DFT results

Crystal & Symmetry & Case & Functional & Remark & Result \\
\hline
polar Pca2₁ HfO2 with cation-site fractions of 6.25% Sc and 3.12% Mo & - & stress-free, one Hf29Sc2MoO64 SQS, most favourable unconstrained ferroelectric reversal path identified in a cell of 32 f.u. & r2SCAN & not checked against measurements & switching barrier 62.6 meV per formula unit \\
surface reaction HCO_ads → CO_ads + H_ads on Ti5Si3(0001), Si/Ti termination & - & - & harmonic transition-state theory on optB88-vdW//rev-vdW-DF2 & the same calculation in rev-vdW-DF2 missed its lab check on barriers; the program warned about an electronic state & log10 of the forward rate constant in s⁻¹ (200 °C) 2.6; log10 of the forward rate constant in s⁻¹ (300 °C) 4.5; log10 of the forward rate constant in s⁻¹ (400 °C) 5.9; log10 of the backward rate constant in s⁻¹ (300 °C, per site at unit coverages) -1.1 \\
reactant complex of the gas-phase ligand exchange Cu(acac)2 + Al(C2H5)3 → Cu(C2H5)(acac) + Al(C2H5)2(acac) & - & doublet; acac: acetylacetonate & r²SCAN-D4//ωB97X-D3(BJ) & not checked against measurements & enthalpy at 298 K relative to the separated reactants -95.5 kJ/mol \\
HfZrO4 & Pc & Al on Hf's site, net spin 1 μB at charge 0 and 0 μB at charge -1 & HISS & the same atoms are lower as another defect; this method missed its lab check & transition level above valence band (0/-1) 1.62 eV; transition level below conduction band (0/-1) 4.88 eV \\
bare GaSb(110) & - & etch step Cl2(g) → Cl (on 1 Ga) + Cl (on 1 Sb) (Cl2 breaking its Cl-Cl bond), 1.58 nm² cell & HSE06-D3(BJ)//r²SCAN+rVV10 & not checked against measurements & reaction energy (from the separated reactants to the product) -3.24 eV \\
Ga2O3 with an amorphous structure & - & O atom (bonded to 3 Ga; 2.95 Å from the defect) at an O vacancy holding one H (charge +1; as H on metal; the missing O was bonded to 3 Ga; nearest metals Ga at 1.7 Å, Ga at 2.1 Å, Ga at 2.3 Å, Ga at 3.3 Å and Ga at 3.3 Å) & HSE06 on r²SCAN geometries & such values missed their lab check; a learned potential made the glass & quadrupole coupling C_Q of ¹⁷O 6.15 MHz \\
amorphous In-Ga-Zn oxide (In:Ga:Zn = 1:3:2) & - & O atom (bonded to 1 Ga and 2 Zn; 3.98 Å from the defect) at an O vacancy (charge 0; the missing O was bonded to 2 Ga and 1 Zn; nearest metals Ga at 1.5 Å, Ga at 1.6 Å, Zn at 1.9 Å, Ga at 3.5 Å and Zn at 3.5 Å) & r2SCAN & such values missed their lab check; a learned potential made the glass & quadrupole coupling C_Q of ¹⁷O -3.01 MHz; field-gradient asymmetry η 0.27 \\
amorphous SiO2 with 4.1 OH per nm² & - & band of the bend of OH bonded to Ru and Si (mixed with the bend of OH bonded to Si; one mode per cell) at the reacting site before the step O-H* + O-Ru(EtCp)* → (O)2Ru* + EtCpH (earlier: Ru(EtCp)(dmpd) binds at O-H and loses dmpd as Hdmpd; dmpd = 2,4-dimethylpentadienyl), 1.5 nm² cell & r²SCAN+rVV10 & one small patch, and a learned potential made the glass & share of the named motion in the band 57 % \\
a-In-Zn-O (cation ratio In:Zn = 1:1) & - & O atom (bonded to 2 In and 2 Zn; to 1 In and 2 Zn without the defect; 3.69 Å from the defect) at interstitial H (charge +1; as a hydroxyl; nearest metals In at 2.6 Å, Zn at 2.6 Å, In at 2.6 Å, In at 2.7 Å and In at 3.2 Å) & r2SCAN & such values missed their lab check; a learned potential made the glass & quadrupole coupling C_Q of ¹⁷O -2.27 MHz; field-gradient asymmetry η 0.70 \\
single Re adatom on clean tetragonal W2N(001) (β-Mo2N structure) & - & - & RPBE & the same calculation in r2SCAN+rVV10 missed its lab check on metal adatoms; the adatom is only metastable, as it can enter the surface; the adatom is metastable, as it's lower once it enters or rearranges the surface; functionals disagree on its spin; the surface is metastable, as it has a lower form & adsorption energy from the free atom (negative if bound) -4.887 eV \\
bilayer of GaSe-type GaInS2 (S-Ga-In-S from the bottom) on SnSe2 midway between AbC AbbA and AbC BccB stacking & - & stacking listed bottom to top, anions in uppercase, layers strained to a common in-plane lattice constant & optB86b-vdW & not checked against measurements & electrostatic potential step (vacuum above minus below) -253.3 mV \\
non-crystalline In–Ga–Zn oxide with [In]:[Ga]:[Zn] = 1:3:6 & - & O atom (neighbours Ga at 1.84 Å (which has 4 O), Ga at 1.89 Å (4 O), Zn at 2.01 Å (5 O)), quenched, defect-free, sample ID 5, 1 eV broadening applied, energy calibrant: measured ZnO peak & r²SCAN with a full core hole & not checked against measurements; a learned potential made the glass & peak cross-section of the O K-edge absorption (1st of 2 peaks) 1.13 Mb; peak cross-section of the O K-edge absorption (2nd of 2 peaks) 0.50 Mb \\
hydroxylated monoclinic HfO2(-111), with 2.3 terminal OH and 2.3 bridging OH per nm² & - & O atom (in C8H19HfO3; bonded to H and Hf, and to Hf of the surface) of the adsorbed product of the step O-Hf(OtBu)3* + H2O → O-Hf(OH)(OtBu)2* + tBuOH (earlier: Hf(OtBu)4 binds at O-H and loses OtBu as tBuOH), coverage 0.76 per nm² & PBEsol ΔSCF on r²SCAN+rVV10 geometries & not checked against measurements; the product may have lower forms & core-level O 1s binding-energy shift (relative to O bonded to 2 H in gaseous H2O) -2.56 eV \\
ferroelectric LiTaO3 & - & niobium incorporated on the lithium sublattice & r2SCAN & this charge state isn't settled & distance from the Nb atom to its nearest neighbour, O (charge +2) 1.95 Å; displacement of the Nb atom from the lattice site (charge +2) 0.31 Å; distance from the Nb atom to its nearest neighbour, O (charge +1) 2.08 Å; displacement of the Nb atom from the lattice site (charge +1) 0.34 Å; distance from the Nb atom to its nearest neighbour, O (charge 0) 2.18 Å; displacement of the Nb atom from the lattice site (charge 0) 0.37 Å \\
reaction of AlH(CH3)2 with H2 to form AlH2(CH3) and CH4 in the gas phase & - & - & ωB97M-V//ωB97X-D3(BJ) & - & Eckart tunneling factor at the highest transition state (100 °C) 4.9; Eckart tunneling factor at the highest transition state (200 °C) 2.4; Eckart tunneling factor at the highest transition state (300 °C) 1.8; Eckart tunneling factor at the highest transition state (400 °C) 1.5 \\
polar orthorhombic (Pca21) ZrO2 with Ti on 12.5% of the cation sites & - & (001) film at +2% biaxial strain, one quasi-random Zr28Ti4O64 cell, uniform polarization reversal with oxygen crossing the cation planes, through Pbcm & r²SCAN+rVV10 & this method missed its lab check; real films switch at far lower fields & intrinsic coercive field from the path's steepest slope (forward) 12.6 MV/cm; intrinsic coercive field from the path's steepest slope (backward) 12.8 MV/cm \\
gaseous Mo(SiCl3)Br3 & - & - & PBE0-D3(BJ)//ωB97X-D3(BJ) & the singlet is spin-contaminated, so the true gap may be twice this & energy of the singlet relative to the triplet 33.9 kJ/mol \\
(2×2) phase of fcc-site O on Pt(111) at 1/4 ML coverage & - & C atom (in C9H15Pt; bonded to 3 H and Pt; 5.1 Å above the adsorbate-free surface's top heavy atom) of the adsorbed product of the step Pt(MeCp)Me3 → C9H15Pt* + H* (Pt(MeCp)Me3 dissociates at a C-H bond of the ring's methyl), adsorbed at an areal density of 0.94/nm² & r²SCAN ΔSCF on r²SCAN+rVV10 geometries & its lab check passed, but had no case like this; the program warned about the relaxation's electronic state; the product may have lower forms; a charge-transfer final state, so the main line may lie higher & core-level C 1s binding energy (from the Fermi level, calibrated to one measured line) 283.84 eV \\
wurtzite AlN & P63mc & Sc on Al's site next to interstitial H, charge 0, spin 1/2, about Cs symmetry, nucleus: N with 3 Al at 1.86 to 1.87 Å and 1 Sc at 2.05 Å, 2.44 Å from the atom with the most spin, mean of 2 alike & DD-PBE0 on HSE06 geometries & this charge is never the stable one & isotropic ¹⁴N hyperfine coupling a 3.90 MHz; axial ¹⁴N hyperfine coupling b (A∥ = a + 2b) 2.29 MHz; quadrupole coupling eQVzz/h of ¹⁴N -0.94 MHz; net spin on the atom (in its Voronoi cell) 0.038 electrons \\
a 6-atom Sb cluster on Ag(111) & - & lowest heaped or upright form & r²SCAN+rVV10 & - & shortest Sb-Sb distance within the cluster 2.85 Å; shortest distance to a surface Ag atom 2.77 Å; net Bader charge on the cluster 0.13 e; net Hirshfeld spin moment on the cluster 0.0 μB; adhesion energy against the free cluster frozen in this shape (positive if bound) 6.86 eV \\
an extra La atom in amorphous HfSiO4 & - & charge +3, Fermi level at mid-gap, mean over cells' lowest sites & DD-PBE0 on r²SCAN geometries & not checked against measurements; a learned potential made the glass; the glass settled further in some cells & solution energy (against a free La atom) -9.83 eV \\
product complex of the gas-phase protolysis TaH3Cp2 + PH3 → TaH3(PH2)Cp + CpH & - & total electron spin 0 & ωB97X-D3(BJ) & - & Ta-C distance (bond that the reaction breaks) 2.75 Å; Ta-C Mayer bond order (bond that the reaction breaks) 0.46; H-P distance (bond that the reaction breaks) 3.40 Å; H-P Mayer bond order (bond that the reaction breaks) 0.00; Ta-P distance (bond that the reaction forms) 2.34 Å; Ta-P Mayer bond order (bond that the reaction forms) 1.53 \\
subsurface interstitial O under the Cu(100) surface & - & the most weakly bound atom of an adsorbed layer of 5.1 O atoms/nm² (3 per cell), with the others left on the surface, most stable site 2.15 to 4.3 Å deep & RPBE on rescaled rev-vdW-DF2 geometries & the same calculation in rev-vdW-DF2 missed its lab check on pure metals & energy relative to O on the surface 1.77 eV \\
a 6-layer stack of BN in Ab Ca Bc Ca Ab Bc stacking & - & sites lettered from the bottom, anions in capitals & r²SCAN+rVV10 & not checked against measurements & mean electrostatic potential at layer 5's atoms minus layer 4's (from the bottom) 122.3 mV; electron transfer upward from layer 4 to layer 5 -3.21 ×10¹² cm⁻²; mean electrostatic potential at layer 6's atoms minus layer 5's (from the bottom) 93.8 mV; electron transfer upward from layer 5 to layer 6 -2.95 ×10¹² cm⁻² \\